Computed values

trigonal NiCuPb2 in P-3m1 by GGA-PBEsol => lowest Γ-point phonon frequency excluding acoustic modes (imaginary reported as negative) 90.47 cm-1
Co2PtPdSi2 in P4mm, +0.75% uniaxial strain along [110] by r²SCAN => lowest Γ-point phonon frequency excluding acoustic modes (imaginary reported as negative) 94.86 cm-1
cubic lithium hexahydridoplatinate(IV) in Fm-3m by LDA => lowest Γ-point phonon frequency excluding acoustic modes (imaginary reported as negative) 205.5 cm-1, average electronic part of the relative permittivity 4.689, polarization-averaged long-wavelength refractive index 2.166, optical birefringence (extraordinary minus ordinary) 0.000
trigonal HfTiVN3 in P3m1, -0.8% biaxial strain in the (0001) plane by PET-OMat-S (machine-learned potential) => lowest Γ-point phonon frequency excluding acoustic modes (imaginary reported as negative) 121.7 cm-1
tetragonal KAuO in I4/mmm by r²SCAN => lowest Γ-point phonon frequency excluding acoustic modes (imaginary reported as negative) 38.72 cm-1
orthorhombic BaPtCdSn2 in Imm2 by r²SCAN => lowest Γ-point phonon frequency excluding acoustic modes (imaginary reported as negative) 44.89 cm-1
trigonal Sn7Ge4Si in P3m1 by r²SCAN => lowest Γ-point phonon frequency excluding acoustic modes (imaginary reported as negative) 28.57 cm-1
trigonal KCdTlCl6 in P312 by LDA (remark: doubtful: it relaxed to a cell whose proportions differ from the given one's by over 8%) => lowest Γ-point phonon frequency excluding acoustic modes (imaginary reported as negative) 35.12 cm-1
MgY2Te4 in R-3m, on the lattice of MgBi2Te4 by BEEF-vdW => lowest Γ-point phonon frequency excluding acoustic modes (imaginary reported as negative) 28.12 cm-1
rutile SnO2 in P42/mnm, -3.6% biaxial strain in the (100) plane by HSE => lowest Γ-point phonon frequency excluding acoustic modes (imaginary reported as negative) 138.3 cm-1
tetragonal LaTaN2Se in P4mm by r²SCAN => lowest Γ-point phonon frequency excluding acoustic modes (imaginary reported as negative) 87.40 cm-1, κl,avg (300 K) 10.67 W m⁻¹ K⁻¹, κ_lat ⊥ c at room temperature 13.92 W m⁻¹ K⁻¹, c-axis κ_lat at room temperature 4.159 W m⁻¹ K⁻¹, direction-averaged lattice contribution to the thermal conductivity at room temperature with every element isotopically pure 10.80 W m⁻¹ K⁻¹
orthorhombic In3Al2N4Sb in Imm2 by PET-OMat-S (machine-learned potential) => lowest Γ-point phonon frequency excluding acoustic modes (imaginary reported as negative) 41.30 cm-1
rhombohedral AgCu in R-3m by optPBE-vdW => lowest Γ-point phonon frequency excluding acoustic modes (imaginary reported as negative) 91.17 cm-1
trigonal CdGe3C2 in P3m1, at 5 GPa by PET-MAD-S 1.6 (machine-learned potential) => lowest Γ-point phonon frequency excluding acoustic modes (imaginary reported as negative) 69.74 cm-1
tetragonal Sr2Zn2BiSbF2 in P4mm by HSE => lowest Γ-point phonon frequency excluding acoustic modes (imaginary reported as negative) 41.10 cm-1
cubic Nb6ReAl in Pm-3 by PET-MAD-S 1.6 (machine-learned potential) => lowest Γ-point phonon frequency excluding acoustic modes (imaginary reported as negative) 97.86 cm-1